First-principles data

Formula & System & Method & Remark & Energy difference from 0.937 B1 CaO + 0.063 B1 MgO [meV per formula unit] \\
\hline
Mg-substituted rocksalt CaO (1 Mg_Ca per 16-f.u. cell) & vanishing stress tensor & DFT-LDA & not checked against measurements & 42.7 \\